Computed values

Crystal  Space group  Case  Functional  Remark  Result
4H-SiC(0001) that is otherwise covered with H  -  reaction B(CH3)3(g) → B(CH3)2* + CH3* (dissociative adsorption) at two neighbouring top atoms (bare Si and bare Si), surface cell area 0.98 nm²  HSE06-D3(BJ)//r2SCAN+rVV10  r2SCAN+rVV10 missed its lab check on barriers; a spin crossing wasn't calculated; its electronic state is in doubt  ETS relative to separated reactants -0.96 eV
Pd5TlSe  P4/mmm  r2SCAN structure  r2SCAN + Boltzmann transport with a constant mean free path  this method missed its lab check  apparent carrier concentration from the magnitude of the mean Hall coefficient at 295 K 1.65 ×10²² cm⁻³; Hall mobility per nm of mean free path at 295 K 1.95 cm² V⁻¹ s⁻¹
wurtzite AlN doped with 25% B on the cation sites, with the dopants aligned in continuous columns along the c axis  -  zero stress, Al36B12N48 supercell, homogeneous polarization switching via the layered hexagonal phase  r2SCAN+rVV10  -  Ps = ΔP/2 along the c axis 145.6 μC cm⁻²; average anion displacement during polarization switching, measured against the cations 1.116 angstrom; average dynamical charge per anion along the switching path -2.98 e
clean W(110)  -  reaction Hf(NMe2)4 → C8H23HfN4* + H* (by C-H scission; Hf(NMe2)4 = tetrakis(dimethylamido)hafnium) at a full inhibitor layer of diethyl sulfide (bound by Et2S → C2H5S* + C2H5*; 2.7 per nm²), less one molecule per cell,, 1.48 nm² surface unit cell  r2SCAN+rVV10  not checked against measurements; an unconfirmed saddle; the inhibitors move aside, over an unknown barrier  ETS relative to the separated reactants -0.41 eV; reaction barrier from the adsorbed state 0.57 eV; change in transition-state energy on inhibition, inhibited minus uninhibited, most favourable site on each surface 3.21 eV
a-InGaZnO4 (cooling rate 3 K/ps)  -  In atom (bonded to 5 O; 3.68 Å from the defect) at interstitial H (charge -1; as H on metal; nearest metals Ga at 1.6 Å, Zn at 2.0 Å, Zn at 2.4 Å, Ga at 3.1 Å and Zn at 3.1 Å)  HSE06 on r2SCAN geometries  such values missed their lab check, which had only other elements; a learned potential made the glass; usually not the lowest form at this charge  quadrupole coupling constant C_Q of ¹¹⁵In -292 MHz
TiN(111), with a full layer of O in the places of the next N, and H on one O in three  -  O atom (in O2; bonded to O, and to Ti of the surface; one of 2 alike) of reacted O3 (split into O (on Ti) and O2 (on Ti)), coverage 1.08 per nm²  r2SCAN on r2SCAN+rVV10 geometries  an idealized termination; other products may be lower  Bader atomic charge q(O) in the electronic ground state -0.53 e; Bader charge of O with the core hole (hole charge included) -0.38 e; gain in QTAIM electron population of the adsorbate due to the core hole (exaggerates the charge transfer) 0.79; highest minus lowest initial-state O 1s core-level shift (CLS) among like atoms 0.14 eV
Ge dangling bond back-bonded to two Ge and one O near the Al2O3/Ge(001) interface  -  bottom interface Ge(001)/Al2O3, no. 2, 0.2 Å on the Ge side  r²SCAN  one site in one model; one charge is only metastable; the same calculation in HSE06 failed its lab check on Si and SiC  E(0/-1) − EV, with EV of Ge -0.06 eV
the reaction Ir(CH2CHCH2)(CO)3(g) → Ir(s) + CH2CCH2(g) + 3 CO(g) + 1/2 H2(g)  -  -  CCSD(T) with measured sublimation enthalpies  -  heat of reaction at 298 K (ΔH) 2.54 eV
α-cristobalite SiO2(101) surface with 4.9 single silanol groups per nm²  -  cell's unreacted O-H bonds (4, held in place) around the step O-HfCl3* + NH3 → O-HfCl2(NH2)* + HCl (earlier: HfCl4 binds at O-H and loses Cl as HCl), 1.6 nm² supercell  PBEsol Born charges  not checked against measurements; rough, from few k-points  sum of the infrared intensities of their stretching vibrations before the step, for light polarized along the surface normal 158 km/mol
methyl-terminated OSG (SiCOH) with Me/Si = 1.0 (Si22C22O33H66 cell)  -  reaction Si-CH3 + H2O → Si-OH + CH4 of one molecule with one Si-CH3 bond, minimum from a search over such bonds  rev-vdW-DF2 on r2SCAN+rVV10 geometries  the same calculation in r2SCAN+rVV10 missed its lab check on reaction energies; the glass is a bond-switching model  E_products − E_reactants (free molecule and empty glass as reactants, byproduct removed to the gas phase) -1.30 eV
amorphous In-Ga oxide (In:Ga = 2:1)  -  In atom (neighbours O at 2.07, 2.10, 2.18, 2.24 and 2.26 Å; nearest metal Ga at 3.08 Å; 3.68 Å from the defect) at interstitial H (charge +1; as a hydroxyl; nearest metals Ga at 2.3 Å, Ga at 2.5 Å, In at 2.7 Å, In at 3.1 Å and In at 3.3 Å)  r²SCAN  not checked against measurements; a learned potential made the glass; includes a lasting rearrangement of the glass; without the cell's charged background, about 0.2 eV higher per unit of positive charge; with the core hole its sign may differ  initial-state In 1s core-level shift (CLS) from the mean In binding energy in the defect-free film 0.44 eV; defect-induced initial-state shift in the In 1s binding energy of the same atom 0.30 eV
In2O3 (Ia-3) with Ta on 3.12% of the In sites (9.5×10²⁰ cm⁻³)  -  periodic array of neutral dopants, site beside 6 O, at the undoped r2SCAN lattice, site symmetry 2, no spin-orbit coupling  HSE06 on r2SCAN geometries  not checked against measurements; another form is close in energy, and other methods may prefer it  band velocity renormalization v/v_undoped at the Fermi surface (corrected for Brillouin-zone folding) 0.96; band-unfolding weight on the Fermi surface 92 %; site-projected band weight on Ta (Fermi surface) 3.4 %; site-projected band weight at the Fermi surface (replaced atom, before doping) 1.6 %